Calculated properties

Calculations on the Zr_Al-Ga_Al associate in AlN (charge 0, spin 1/2, about Cs symmetry, nucleus: Al with 4 N at 1.87 to 1.93 Å, 2.93 Å from the atom with the most spin, mean of 2 alike) with HSE06 (remark: the isotropic part lacks core polarization) yield a smallest-magnitude principal component of A(²⁷Al) of 3.14 MHz, an aluminum-27 A-tensor principal value ranked second by magnitude of 4.52 MHz and a largest-magnitude principal value of the ²⁷Al hyperfine tensor of 5.56 MHz.